Simulation summary

tetragonal Fe2B, substitutional Au on the Fe site (Au_{Fe}), 1 out of 16 / r2SCAN+rVV10 (remark: doubtful: it includes the strain energy of another functional's geometry) / substitution energy E_sub 2.04 eV
In3S4 (space group I41/amd, tetragonal), substitutional Al on the In site (Al_{In}) (4-fold site), 1 out of 12 / DFT (r2SCAN) / substitution energy E_sub -1.11 eV
SnTiTe4 (space group I-4, tetragonal), substitutional Sb on the Sn site (Sb_{Sn}), 1 out of 5 / BEEF-vdW (remark: doubtful: it includes the strain energy of another functional's geometry) / substitution energy E_sub 0.57 eV
Ga6CoBa (space group P4/mmm, tetragonal), substitutional Cu on the Co site (Cu_{Co}), 1 out of 4 / DFT (PBEsol) / substitution energy E_sub -0.09 eV
V5Se4 (space group I4/m), Zr substituting for V (12-fold site), 1 in 15 / r2SCAN-L (remark: doubtful: it includes the strain energy of another functional's geometry) / substitution energy E_sub 0.25 eV
NiIr2Sc3 (space group P-3m1, trigonal), substitutional Pd on the Ir site (Pd_{Ir}) (site 2 of 3), 1 out of 12 / DFT (r2SCAN) / substitution energy E_sub 0.32 eV
AlScLu2O6 (space group C2/m, monoclinic), substitutional Ti on the Sc site (Ti_{Sc}), 1 out of 4 / SevenNet-l3i5 (machine-learned potential) / substitution energy E_sub 1.24 eV
In2Pd4YCa (space group P-6m2, hexagonal), substitutional Ba on the Ca site (Ba_{Ca}), 1 out of 4 / hybrid DFT (HSE06) / substitution energy E_sub 0.63 eV
Al3Ga5Sb8 (space group Cm, monoclinic), substitutional Ge on the Al site (Ge_{Al}) (site 2 of 3), 1 out of 6 / DFT (r2SCAN) (remark: doubtful) / substitution energy E_sub 1.29 eV
LiNbO3-type TiMgO3, substitutional As on the Ti site (As_{Ti}), 1 out of 8 / DFT (r2SCAN) (remark: doubtful: two programs disagree under PBEsol) / substitution energy E_sub 7.21 eV
SnTaHfSe6 (space group P3m1, trigonal), substitutional vanadium on the Ta site, 1 out of 4 / rev-vdW-DF2 / substitution energy E_sub 0.07 eV
InCu4Tb (space group F-43m, cubic), substitutional Ag on the Cu site (Ag_{Cu}), 1 out of 16 / TM (remark: doubtful: it includes the strain energy of another functional's geometry) / substitution energy E_sub 0.33 eV
ZnIr3W2 (space group P4/mmm, tetragonal), substitutional Li on the Zn site (Li_{Zn}), 1 out of 4 / r2SCAN+SOC (remark: doubtful: it includes the strain energy of another functional's geometry) / substitution energy E_sub 0.27 eV
Sr5RhAg2 (space group P-1), Ru substituting for Rh, 1 in 4 / DFT (PBEsol) / substitution energy E_sub 1.86 eV
W4HfO12 (space group I4/mmm, tetragonal), substitutional Nb on the W site (Nb_{W}), 1 out of 16 / PET-OMAD-S (machine-learned potential) / substitution energy E_sub -2.13 eV
MgYSc4 (space group P4/mmm), Hf substituting for Y, 1 in 4 / MACE-MPA-0 (machine-learned potential) / substitution energy E_sub 0.26 eV
Cu6BaAs2 (space group P4/mmm, tetragonal), substitutional Ge on the As site (Ge_{As}), 1 out of 8 / DFT (r2SCAN) / substitution energy E_sub 0.88 eV
Ag2Rb2GeS4 (space group C2/c, monoclinic), substitutional Na on the Ag site (Na_{Ag}) (site 1 of 2), 1 out of 8 / hybrid DFT (HSE06) (remark: doubtful: it includes the strain energy of another functional's geometry) / substitution energy E_sub -1.40 eV
chalcopyrite ZnGeP2 (space group I-42d), B substituting for Ge, 1 in 8 / optPBE-vdW (remark: doubtful: it includes the strain energy of another functional's geometry) / substitution energy E_sub 0.81 eV
Sr2InNbO6 (space group P21/c), Ge substituting for Nb, 1 in 4 / hybrid DFT (HSE06) (remark: doubtful: it includes the strain energy of another functional's geometry) / substitution energy E_sub 7.04 eV
CuLaSe2 (space group P21/c, monoclinic), substitutional Cl on the Se site (Cl_{Se}) (3-fold site), 1 out of 16 / DFT (PBEsol) / substitution energy E_sub 0.28 eV
PtBa2Si (space group Amm2, orthorhombic), substitutional Sr on the Ba site (Sr_{Ba}) (next to 6 Ba, 3 Pt and 4 Si), 1 out of 16 / DFT (r2SCAN) / substitution energy E_sub 0.00 eV
Cs2GeAs2 (space group Ibam), Se substituting for As, 1 in 12 / MACE-MPA-0 (machine-learned potential) / substitution energy E_sub -1.05 eV
KGeTaS5 (space group P-1, triclinic), substitutional Zr on the Ta site (Zr_{Ta}), 1 out of 6 / DFT (PBEsol) / substitution energy E_sub -0.50 eV